Computed values

At the LDA level, a sheet of MoSeTe (remark: doubtful) shows an ionisation energy of 5.08 eV. At the HSE06@PBE level, a two-dimensional crystal of S1 Se1 W1 (uniaxial Δa/a0 = +2.25%, with a the shortest lattice vector) (remark: doubtful) shows an ionisation energy of 5.44 eV. According to GGA-PBE, a two-dimensional crystal of Ga2 Se1 Te1 (uniaxial Δa/a0 = +1%, with a the shortest lattice vector) (remark: doubtful) has an ionisation energy of 5.57 eV. According to HSE06@PBE, a sheet of BiSbS3 (remark: doubtful) has an ionisation energy of 6.49 eV. According to r²SCAN, a two-dimensional crystal of O1 Pb1 has an ionisation energy of 4.79 eV. According to GGA-PBEsol, a sheet of Hf4P2TeSe3Cl2 (remark: doubtful) has an ionisation energy of 5.10 eV. At the GGA-PBEsol level, a two-dimensional crystal of S3 Se1 Ti2 (in the Hf₂S₃Se lattice) shows an ionisation energy of 6.09 eV. At the GGA-PBE level, a two-dimensional crystal of Sb2 Te3 shows an ionisation energy of 5.01 eV. According to GGA-PBE, a two-dimensional crystal of S3 Sb2 (biaxially strained in plane by -2%) has an ionisation energy of 6.09 eV. According to GGA-PBEsol, a two-dimensional crystal of Ga1 Te1 (uniaxial Δa/a0 = +0.75%, with a the shortest lattice vector) has an ionisation energy of 5.35 eV. According to GGA-PBEsol, a sheet of Bi2S3 (on the lattice of Bi2Se3) has an ionisation energy of 5.86 eV. According to GGA-PBEsol, a two-dimensional crystal of Ga3 S1 Se1 Te1 (biaxially strained in plane by +1.5%) has an ionisation energy of 5.61 eV. According to PBEsol+D3(BJ), a two-dimensional crystal of Bi1 Sb1 Te3 has an ionisation energy of 4.97 eV. At the GGA-PBE level, a two-dimensional crystal of Mo1 S4 W1 (biaxially strained in plane by +1%) shows an ionisation energy of 5.79 eV. According to r²SCAN, a two-dimensional crystal of Mo1 O6 W1 (uniaxial Δa/a0 = -1.2%, with a the shortest lattice vector) (remark: doubtful) has an ionisation energy of 8.56 eV. According to HSE06@PBE, a two-dimensional crystal of In3 S1 Se1 Te1 has an ionisation energy of 6.23 eV. According to GGA-PBE, a two-dimensional crystal of O3 Sn2 Zn1 has an ionisation energy of 4.92 eV. According to r²SCAN, a sheet of V2S3Se (remark: doubtful) has an ionisation energy of 5.96 eV. According to GGA-PBE, a two-dimensional crystal of Ca1 O4 Sn3 (remark: doubtful) has an ionisation energy of 5.10 eV. At the GGA-PBEsol level, a sheet of InI (-0.8% biaxial strain in its plane) shows an ionisation energy of 4.66 eV. At the GGA-PBEsol level, a two-dimensional crystal of Bi1 Sb1 Se2 Te1 (biaxially strained in plane by -1%) shows an ionisation energy of 5.51 eV. At the LDA level, a sheet of In3GaSe3S shows an ionisation energy of 6.04 eV. According to r²SCAN, a two-dimensional crystal of S4 Sn1 Ti1 has an ionisation energy of 6.53 eV. At the LDA level, a two-dimensional crystal of Bi3 Sb1 Te6 shows an ionisation energy of 5.25 eV.